Simulation summary

## amorphous Si3N4 with surface densities of 4.3 NH2 and 4.3 NH per nm², reaction [CH3O3S]* + MoO2Cl2 → Cl* + [CH3O3S]MoO2Cl at a full inhibitor layer of methanesulfonic acid (bound by MeSO3H + NH2* → CH3SO3* + NH3; 3.4 per nm²), 1.16 nm² slab cell, gas phase at 10 Pa
transition-state theory on rev-vdW-DF2//r2SCAN+rVV10 results
remark: not checked against measurements; from a constrained structure, not a true saddle; its edge-sharing tetrahedra may be unusually reactive; one patch of a glass that a learned potential made; the slab has a lower form; with estimated vibrations
log10[k(400 °C)/s⁻¹] for the adsorbed precursor state reacting: -4.9

## amorphous HfO2 with 6.7 OH per 100 Å² of surface, reaction MoO2Cl2 → MoO2Cl* + Cl* at a full inhibitor layer of acetylacetone (enol) (bound by Hacac + OH* → C5H7O2* + H2O; 3.3 per nm²), 1.19 nm² slab cell, gas phase at 10 Pa
transition-state theory on rev-vdW-DF2//r2SCAN+rVV10 results
remark: not checked against measurements; from a constrained structure, not a true saddle; one patch of a glass that a learned potential made; the top may be a constrained point on the way into the layer; with estimated vibrations
log10[k(400 °C)/s⁻¹] for the adsorbed precursor state reacting: 4.2

## amorphous SiO2 with 4.1 OH per nm², reaction O-[C5H13O2Si]* + HfI4 → O-HfI3* + [C5H13O2Si]I at a full inhibitor layer of trimethoxy(propyl)silane (bound by Si(nPr)(OMe)3 + H* → SiC5H13O2* + CH4O; 2.8 per nm²), 1.45 nm² cell, gas at 10 Pa
transition-state theory on optB88-vdW//r2SCAN+rVV10 results
remark: not checked against measurements; a higher saddle may lie on the way; an unconfirmed saddle; one patch of a glass that a learned potential made; the slab has a lower form; with estimated vibrations
log10[k(250 °C)/s⁻¹] for the adsorbed precursor state reacting: -16.2

## clean copper (111) surface, reaction [C8H17S]* + Ru(tmm)(CO)3 → [C8H17S]Ru(tmm)(CO)2* + CO (Ru(tmm)(CO)3 = tricarbonyl(trimethylenemethane)ruthenium) at a full inhibitor layer of 1-octanethiol (bound by OctSH → C8H17S* + ½ H2; 6.1 per nm²), 1.48 nm² slab cell, gas phase at 10 Pa
transition-state theory on rev-vdW-DF2//r2SCAN+rVV10 results
remark: not checked against measurements; from a constrained structure, not a true saddle; with estimated vibrations
log10[k(250 °C)/s⁻¹] for the adsorbed precursor state reacting: -77.8

## clean tungsten (110) surface, reaction HfCpCl3 → C5H4Cl3Hf* + H* (by C-H scission; HfCpCl3 = trichloro(cyclopentadienyl)hafnium) at a full inhibitor layer of acetic acid (bound by AcOH → C2H3O2* + ½ H2; 7.4 per nm²), 1.48 nm² slab cell, gas phase at 10 Pa
transition-state theory on optB88-vdW//r2SCAN+rVV10 results
remark: not checked against measurements; from a constrained structure, not a true saddle; the inhibitors move aside, over an unknown barrier; with estimated vibrations
log10[k(250 °C)/s⁻¹] for the adsorbed precursor state reacting: -41.2

## amorphous Al2O3 with 7.2 OH per 100 Å² of surface, reaction O-[C3H9Si]* + Mo(NMe2)4 → O-Mo(NMe2)3* + [C3H9Si]NMe2 (Mo(NMe2)4 = tetrakis(dimethylamido)molybdenum) at a full inhibitor layer of (dimethylamino)trimethylsilane (bound by SiMe3(NMe2) + H* → SiC3H9* + C2H7N; 2.7 per nm²), less one molecule per cell,, 1.11 nm² slab cell, gas phase at 10 Pa
transition-state theory on rev-vdW-DF2//r2SCAN+rVV10 results
remark: not checked against measurements; an unconfirmed saddle; one patch of a glass that a learned potential made; the slab has a lower form; with estimated vibrations
log10[k(250 °C)/s⁻¹] for the adsorbed precursor state reacting: -9.6

## amorphous TiO2 with 4.1 OH per 100 Å² of surface, reaction [C6H6N]* + Ru(tmm)(CO)3 → [C6H6N]Ru(tmm)(CO)2* + CO (Ru(tmm)(CO)3 = tricarbonyl(trimethylenemethane)ruthenium) at a full inhibitor layer of aniline (bound by aniline + OH* → C6H6N* + H2O; 2.7 per nm²), less one molecule per cell,, 1.46 nm² slab cell, gas phase at 10 Pa
transition-state theory on optB88-vdW//r2SCAN+rVV10 results
remark: not checked against measurements; from a constrained structure, not a true saddle; one patch of a glass that a learned potential made; with estimated vibrations
log10[k(250 °C)/s⁻¹] for the adsorbed precursor state reacting: -4.7

## clean platinum (111) surface, reaction MoCp2H2 → MoH(C5H5)2* + H* (MoCp2H2 = bis(cyclopentadienyl)dihydridomolybdenum), 1.07 nm² slab cell, gas phase at 10 Pa
transition-state theory on optB88-vdW//r2SCAN+rVV10 results
remark: r2SCAN+rVV10 missed its lab check on sticking probabilities; its electronic state is in doubt; the adsorbed molecule has a nearly broken bond; with estimated vibrations
log10[k(250 °C)/s⁻¹] for the adsorbed precursor state reacting: 6.0

## bare C54-TiSi2(001), reaction MoO2Cl2 → MoOCl2* + O* at a full inhibitor layer of aniline (bound by aniline → C6H6N* + H*; 4.5 per nm²), 1.57 nm² cell, gas at 10 Pa
transition-state theory on optB88-vdW//r2SCAN+rVV10 results
remark: not checked against measurements; from a constrained structure, not a true saddle; the slab has a lower form; the top may be a constrained point on the way into the layer; with estimated vibrations
log10[k(400 °C)/s⁻¹] for the adsorbed precursor state reacting: 1.9

## clean ruthenium (0001) surface, reaction [C2H5O]* + HfCl4 → Cl* + [C2H5O]HfCl3 at a full inhibitor layer of ethanol (bound by EtOH → C2H5O* + ½ H2; 5.7 per nm²), 1.57 nm² slab cell, gas phase at 10 Pa
transition-state theory on optB88-vdW//r2SCAN+rVV10 results
remark: not checked against measurements; a lower path may exist; from a constrained structure, not a true saddle; the top may be a constrained point on the way into the layer; with estimated vibrations
log10[k(250 °C)/s⁻¹] for the adsorbed precursor state reacting: 10.7

## amorphous WO3 surface bearing 4.1 OH groups per square nanometer, a model of the native oxide on W metal, reaction Hf(OiPr)4 → Hf(OiPr)3* + OiPr* (Hf(OiPr)4 = tetraisopropoxohafnium), 1.46 nm² slab cell, gas phase at 10 Pa
transition-state theory on rev-vdW-DF2//r2SCAN+rVV10 results
remark: this method missed its lab check on sticking probabilities; one patch of a glass that a learned potential made; with estimated vibrations
log10[k(250 °C)/s⁻¹] for the adsorbed precursor state reacting: 5.8

## Si0.5Ge0.5(100)-2×1 surface with one chlorine atom bonded to each end of every dimer, reaction SiHCl3 → SiHCl2* + Cl* (opening one of the surface's Si-Ge bonds), 1.22 nm² slab cell, gas phase at 10 Pa
transition-state theory on optB88-vdW//r2SCAN+rVV10 results
remark: r2SCAN+rVV10 missed its lab check on sticking probabilities; a lower path may exist; one random arrangement of the alloy; with estimated vibrations
log10[k(250 °C)/s⁻¹] for the adsorbed precursor state reacting: -12.8

## clean (100) surface of TiN, reaction Mo(NtBu)2(NMe2)2 → Mo(NtBu)2(NMe2)* + NMe2* (Mo(NtBu)2(NMe2)2 = bis(tert-butylimido)bis(dimethylamido)molybdenum) at a full inhibitor layer of butylphosphonic acid (bound by BuPO3H2 → PC4H10O3* + ½ H2; 5.6 per nm²), less one molecule per cell,, 1.78 nm² slab cell, gas phase at 10 Pa
transition-state theory on optB88-vdW//r2SCAN+rVV10 results
remark: not checked against measurements; from a constrained structure, not a true saddle; with estimated vibrations
log10[k(250 °C)/s⁻¹] for the adsorbed precursor state reacting: -61.5

## Si(100)-(2×1), with one H on each dimer atom, reaction Si-H* + GeCl4 → Si-GeCl3* + HCl, 1.18 nm² cell, gas at 10 Pa
transition-state theory on HSE06-D3(BJ)//r2SCAN+rVV10 results
remark: r2SCAN+rVV10 missed its lab check on sticking probabilities; other bonds change too; with estimated vibrations
log10[k(250 °C)/s⁻¹] for the adsorbed precursor state reacting: -1.9

## amorphous MoO3 with 4.1 OH per nm² (a model of molybdenum's native oxide), reaction MoOF4 → MoOF3* + F*, 1.46 nm² cell, gas at 10 Pa
transition-state theory on ωB97M-V//r2SCAN+rVV10 results
remark: r2SCAN+rVV10 missed its lab check on sticking probabilities; from a constrained structure, not a true saddle; one patch of a glass that a learned potential made; with estimated vibrations
log10[k(250 °C)/s⁻¹] for the adsorbed precursor state reacting: 0.5

## clean molybdenum (110) surface, reaction AlEt3 → AlEt2* + Et* (AlEt3 = triethylaluminium) at a full inhibitor layer of butanethiol (bound by BuSH → C4H9S* + ½ H2; 5.9 per nm²), 1.54 nm² slab cell, gas phase at 10 Pa
transition-state theory on rev-vdW-DF2//r2SCAN+rVV10 results
remark: not checked against measurements; a higher saddle may lie on the way; an unconfirmed saddle; the inhibitors move aside, over an unknown barrier; with estimated vibrations
log10[k(250 °C)/s⁻¹] for the adsorbed precursor state reacting: -20.6